Simulation summary

| crystal | method | result |
|---|---|---|
| tetragonal MoSi₂(001) on a cubic MnO(100) substrate | r²SCAN+rVV10 | shortest film–substrate distance 1.83 Å; interfacial dipole energy 2.73 eV |
| hexagonal GaN(101̄0) on a SiO₂(001) (P4₁2₁2) substrate | r²SCAN+rVV10 | shortest film–substrate distance 1.75 Å |
| Pm-3n V3Sn(110) on Pm-3m BaZrO3(110) | r²SCAN+rVV10 | shortest film–substrate distance 1.85 Å; interfacial dipole energy 1.11 eV |
| P63/m Ti3Se4(10-10) on F-43m BeS(110) | r²SCAN+rVV10 | shortest film–substrate distance 2.22 Å; interfacial dipole energy -0.313 eV |
| mullite-type Bi₂Al₄O₉(001) on a cubic Cu₃NbSe₄(100) substrate | r²SCAN+rVV10 | shortest film–substrate distance 1.89 Å |
| fcc Ag(110) on a cubic CsCl(110) substrate | r²SCAN+rVV10 | shortest film–substrate distance 2.71 Å; interfacial dipole energy 1.54 eV |
| I4/mmm NbGa3(101) on P63/mmc BN(0001) | r²SCAN+rVV10 | shortest film–substrate distance 3.30 Å; interfacial dipole energy 0.504 eV |
| P63/mmc Co(10-10) on P-1 In4Sn3O12(001) | r²SCAN+rVV10 | shortest film–substrate distance 1.81 Å; interfacial dipole energy -0.360 eV |
| hexagonal GaN(101̄0) on a SiC(111)B (F4̄3m) substrate | r²SCAN+rVV10 | shortest film–substrate distance 1.61 Å |
| P-3m1 Co2AlSi2(11-20) on Fm-3m MgO(100), fit 2 | r²SCAN+rVV10 | shortest film–substrate distance 1.84 Å; interfacial dipole energy 1.49 eV |
| body-centered tetragonal In(101) on a cubic NaCl(100) substrate | r²SCAN+rVV10 | shortest film–substrate distance 3.36 Å; interfacial dipole energy 0.642 eV |
| fcc Al(111) on a SiO₂(101) (P4₁2₁2) substrate | r²SCAN+rVV10 | shortest film–substrate distance 1.96 Å; interfacial dipole energy -2.40 eV |
| trigonal Ag₂F(101̄0) on a trigonal MgBr₂(0001) substrate, fit 2 | r²SCAN+rVV10 | shortest film–substrate distance 2.94 Å; interfacial dipole energy 0.772 eV |
| fcc Au(111) on a cubic ZnAl₂O₄(111) substrate | r²SCAN+rVV10 | shortest film–substrate distance 2.36 Å |
| fcc Pt(100) on a tetragonal ZnGa₂Te₄(100) substrate | r²SCAN+rVV10 | shortest film–substrate distance 2.41 Å; interfacial dipole energy 0.342 eV |
| hexagonal NbN(101̄0) on a 4H SiC(101̄0) substrate | r²SCAN+rVV10 | shortest film–substrate distance 1.54 Å; interfacial dipole energy 1.17 eV |
| orthorhombic Pd₃B(001) on a cubic CaS(100) substrate | r²SCAN+rVV10 | shortest film–substrate distance 1.94 Å; interfacial dipole energy 1.85 eV |
| Im-3m Fe(100) on Fd-3m MgAl2O4(100), fit 2 | r²SCAN+rVV10 | shortest film–substrate distance 1.88 Å |
| β-W(110) on a cubic KTaO₃(110) substrate | r²SCAN+rVV10 | shortest film–substrate distance 1.91 Å; interfacial dipole energy 0.707 eV |
| fcc Pt(111) on a cubic CsBr(110) substrate | r²SCAN+rVV10 | shortest film–substrate distance 2.63 Å; interfacial dipole energy 2.21 eV |
| I4/mmm In(110) on Pna21 ZnGeN2(010) | r²SCAN+rVV10 | shortest film–substrate distance 2.17 Å; interfacial dipole energy -0.629 eV |
| Im-3m V(100) on Fm-3m CaS(100) | r²SCAN+rVV10 | shortest film–substrate distance 2.51 Å; interfacial dipole energy 1.62 eV |
| fcc Ag(110) on a cubic CdS(110) substrate | r²SCAN+rVV10 | shortest film–substrate distance 2.52 Å; interfacial dipole energy -0.915 eV |
| C15 NdMg₂(111) on an orthorhombic AlGaN₂(010) [wurtzite (10-10)] substrate | r²SCAN+rVV10 | shortest film–substrate distance 2.63 Å; interfacial dipole energy -0.683 eV |
| bcc Na(110) on a cubic Ar(110) substrate | r²SCAN+rVV10 | shortest film–substrate distance 4.06 Å; interfacial dipole energy 0.201 eV |
| P6322 Ni3N(0001) on F-43m AlSb(111)A, fit 3 | r²SCAN+rVV10 | shortest film–substrate distance 2.36 Å; interfacial dipole energy 1.79 eV |
| hexagonal Ti(101̄1) on a zinc-blende BeTe(110) substrate | r²SCAN+rVV10 | shortest film–substrate distance 2.42 Å; interfacial dipole energy 0.0339 eV |
| cubic NaCl(100) on a cubic Cu₃NbSe₄(100) substrate | r²SCAN+rVV10 | shortest film–substrate distance 2.43 Å |
| hexagonal Cd(101̄0) on a hexagonal BaNiO₃(101̄0) substrate | r²SCAN+rVV10 | shortest film–substrate distance 2.30 Å; interfacial dipole energy 1.51 eV |
| hexagonal Cd(0001) on a zinc-blende AlSb(111)B substrate, fit 2 | r²SCAN+rVV10 | shortest film–substrate distance 2.73 Å; interfacial dipole energy -0.522 eV |
| hexagonal WN(101̄0) on a fluorite-type HgF₂(111) substrate | r²SCAN+rVV10 | shortest film–substrate distance 1.98 Å; interfacial dipole energy -1.14 eV |
| fcc Al(111) on a rhombohedral BaSnF₆(101̄0) substrate, fit 4 | r²SCAN+rVV10 | shortest film–substrate distance 1.97 Å; interfacial dipole energy 0.475 eV |